crystal & symmetry & method & theoretical band gap [eV] \\
\hline
ordered Ca2Pb3As3O12Br0.5Cl0.5 & No. 147 & GW (G0W0 from r2SCAN) & 5.09 \\